Calculated properties

r2SCAN gives NdMn<sub>4</sub>Al<sub>8</sub> [No. 139] (remark: 4f moments left out) a net magnetic moment μ of 0.00 μB/atom.
r2SCAN gives Zr8O2N [P-3m1] a net magnetic moment μ of 0.00 μB/atom.